NiFe(PO4)2 (R3); r2SCAN+U; electron DOS effective mass 5.5 m_e; CB effective density of states at 300 K 3.3e+20 cm⁻³; CB1–CB2 separation within the CBM spin channel 0.11 eV; effective hole mass for density of states calculations 20 m_e; hole effective density of states (Nv) at 300 K 2.2e+21 cm⁻³; energy separation to the next valence band of the same spin 0.00 eV
CsCdAsCl₆ (#149); r2SCAN+rVV10; electron DOS effective mass 3.1 m_e; CB effective density of states at 300 K 1.3e+20 cm⁻³; energy separation between the two lowest conduction bands 0.24 eV; hole effective mass 18 m_e; effective hole mass for density of states calculations 18 m_e; hole effective density of states (Nv) at 300 K 2e+21 cm⁻³
Sc₂GaVO₆ (#146); r2SCAN+U; electron DOS effective mass 15 m_e; CB effective density of states at 300 K 1.5e+21 cm⁻³; CB1–CB2 separation within the CBM spin channel 0.93 eV; hole effective mass 21 m_e; effective hole mass for density of states calculations 19 m_e; hole effective density of states (Nv) at 300 K 2.1e+21 cm⁻³
K₄As₂Se₅ (#14); r2SCAN+rVV10; electron DOS effective mass 5.0 m_e; CB effective density of states at 300 K 2.8e+20 cm⁻³; energy separation between the two lowest conduction bands 0.00 eV; hole effective mass 2.4 m_e; effective hole mass for density of states calculations 4.9 m_e; hole effective density of states (Nv) at 300 K 2.7e+20 cm⁻³
C₁₀H₅ClO₃ (#2); r2SCAN+rVV10; electron DOS effective mass 5.9 m_e; CB effective density of states at 300 K 3.6e+20 cm⁻³; energy separation between the two lowest conduction bands 0.02 eV; hole effective mass 28 m_e; effective hole mass for density of states calculations 16 m_e; hole effective density of states (Nv) at 300 K 1.5e+21 cm⁻³
CsRbZrF6 (P-31c); DFT-r2SCAN; electron DOS effective mass 0.68 m_e; CB effective density of states at 300 K 1.4e+19 cm⁻³; energy separation between the two lowest conduction bands 0.23 eV; hole effective mass 22 m_e; effective hole mass for density of states calculations 22 m_e; hole effective density of states (Nv) at 300 K 2.6e+21 cm⁻³
NiAl2GeO6 (R3); r2SCAN+U; electron DOS effective mass 13 m_e; CB effective density of states at 300 K 1.1e+21 cm⁻³; CB1–CB2 separation within the CBM spin channel 0.02 eV; hole effective mass 6.8 m_e; effective hole mass for density of states calculations 9.2 m_e; hole effective density of states (Nv) at 300 K 7e+20 cm⁻³
RbTi₂Cl₆ (#12); r2SCAN+U+rVV10; electron DOS effective mass 3.6 m_e; CB effective density of states at 300 K 1.7e+20 cm⁻³; CB1–CB2 separation within the CBM spin channel 0.76 eV; energy of the opposite-spin conduction band minimum above the CBM 1.55 eV; hole effective mass 6.3 m_e; effective hole mass for density of states calculations 9.1 m_e
Ge-fresnoite (barium titanium germanate) (#100); DFT-r2SCAN; electron DOS effective mass 5.2 m_e; CB effective density of states at 300 K 3e+20 cm⁻³; energy separation between the two lowest conduction bands 0.00 eV; hole effective mass 4.7 m_e; effective hole mass for density of states calculations 15 m_e; hole effective density of states (Nv) at 300 K 1.4e+21 cm⁻³
Li₄CrSbPo₂O₁₂ (#1); DFT-r2SCAN; electron DOS effective mass 7.1 m_e; CB effective density of states at 300 K 4.8e+20 cm⁻³; CB1–CB2 separation within the CBM spin channel 0.86 eV; hole effective mass 6.4 m_e; effective hole mass for density of states calculations 6.7 m_e; hole effective density of states (Nv) at 300 K 4.4e+20 cm⁻³
SrH₂Br₄ (#122); r2SCAN+rVV10; electron DOS effective mass 1.2 m_e; CB effective density of states at 300 K 3.5e+19 cm⁻³; energy separation between the two lowest conduction bands 0.30 eV; hole effective mass 2.4 m_e; effective hole mass for density of states calculations 4.0 m_e; hole effective density of states (Nv) at 300 K 2e+20 cm⁻³
Ba2Bi2O2Te3 (C2/m); r2SCAN+rVV10; electron DOS effective mass 1.6 m_e; CB effective density of states at 300 K 5.2e+19 cm⁻³; energy separation between the two lowest conduction bands 0.13 eV; hole effective mass 0.37 m_e; effective hole mass for density of states calculations 0.80 m_e; hole effective density of states (Nv) at 300 K 1.8e+19 cm⁻³
AgCuZnF₆ (#163); DFT-r2SCAN; electron DOS effective mass 15 m_e; CB effective density of states at 300 K 1.5e+21 cm⁻³; CB1–CB2 separation within the CBM spin channel 0.08 eV; hole effective mass 3.4 m_e; effective hole mass for density of states calculations 4.8 m_e; hole effective density of states (Nv) at 300 K 2.6e+20 cm⁻³
CuNpSe₂ (#14); DFT-r2SCAN; electron DOS effective mass 0.29 m_e; CB effective density of states at 300 K 3.8e+18 cm⁻³; CB1–CB2 separation within the CBM spin channel 0.50 eV; energy of the opposite-spin conduction band minimum above the CBM 0.28 eV; hole effective mass 1.5 m_e; effective hole mass for density of states calculations 1.8 m_e
NaCaMn₂(HPO₄)₂(PO₄) (#15); r2SCAN+U; electron DOS effective mass 0.49 m_e; CB effective density of states at 300 K 8.6e+18 cm⁻³; CB1–CB2 separation within the CBM spin channel 0.78 eV; hole effective mass 3.8 m_e; effective hole mass for density of states calculations 6.6 m_e; hole effective density of states (Nv) at 300 K 4.3e+20 cm⁻³
C₁₈H₂₀Ag₂N₈ (#2); r2SCAN+rVV10; electron DOS effective mass 4.6 m_e; CB effective density of states at 300 K 2.5e+20 cm⁻³; energy separation between the two lowest conduction bands 1.07 eV; hole effective mass 5.7 m_e; effective hole mass for density of states calculations 8.2 m_e; hole effective density of states (Nv) at 300 K 5.9e+20 cm⁻³
alpha-magnesium silver antimonide; DFT-r2SCAN; electron DOS effective mass 0.66 m_e; CB effective density of states at 300 K 1.3e+19 cm⁻³; energy separation between the two lowest conduction bands 0.55 eV; hole effective mass 0.26 m_e; effective hole mass for density of states calculations 1.2 m_e; hole effective density of states (Nv) at 300 K 3.5e+19 cm⁻³
rocksalt strontium monosulfide (#225); r2SCAN+rVV10; electron DOS effective mass 1.0 m_e; CB effective density of states at 300 K 2.6e+19 cm⁻³; energy separation between the two lowest conduction bands 3.81 eV; hole effective mass 0.93 m_e; effective hole mass for density of states calculations 2.1 m_e; hole effective density of states (Nv) at 300 K 7.5e+19 cm⁻³
KHg2VBr8 (P-1); r2SCAN+rVV10; electron DOS effective mass 16 m_e; CB effective density of states at 300 K 1.6e+21 cm⁻³; CB1–CB2 separation within the CBM spin channel 0.70 eV; hole effective mass 7.1 m_e; effective hole mass for density of states calculations 4.9 m_e; hole effective density of states (Nv) at 300 K 2.7e+20 cm⁻³
KAl(SeO4)2 (P-3); DFT-r2SCAN; electron DOS effective mass 0.63 m_e; CB effective density of states at 300 K 1.3e+19 cm⁻³; energy separation between the two lowest conduction bands 0.94 eV; hole effective mass 3.7 m_e; effective hole mass for density of states calculations 6.1 m_e; hole effective density of states (Nv) at 300 K 3.8e+20 cm⁻³
C7H4BrN3O2 (P21/c); r2SCAN+rVV10; electron DOS effective mass 4.8 m_e; CB effective density of states at 300 K 2.6e+20 cm⁻³; energy separation between the two lowest conduction bands 0.00 eV; hole effective mass 1.8 m_e; effective hole mass for density of states calculations 2.6 m_e; hole effective density of states (Nv) at 300 K 1.1e+20 cm⁻³
Na₄Ce₃NdS₈ (#166); DFT-r2SCAN; electron DOS effective mass 1.6 m_e; CB effective density of states at 300 K 5e+19 cm⁻³; CB1–CB2 separation within the CBM spin channel 0.00 eV; energy of the opposite-spin conduction band minimum above the CBM 0.04 eV; effective hole mass for density of states calculations 18 m_e; hole effective density of states (Nv) at 300 K 2e+21 cm⁻³
K₄Ru₂OF₁₀ (#139); DFT-r2SCAN; electron DOS effective mass 29 m_e; CB effective density of states at 300 K 4e+21 cm⁻³; energy separation between the two lowest conduction bands 0.00 eV; hole effective mass 13 m_e; effective hole mass for density of states calculations 15 m_e; hole effective density of states (Nv) at 300 K 1.5e+21 cm⁻³
Co2MnSe4 (Fd-3m); DFT-r2SCAN; electron DOS effective mass 1.8 m_e; CB effective density of states at 300 K 6.1e+19 cm⁻³; CB1–CB2 separation within the CBM spin channel 0.08 eV; hole effective mass 4.6 m_e; effective hole mass for density of states calculations 19 m_e; hole effective density of states (Nv) at 300 K 2.1e+21 cm⁻³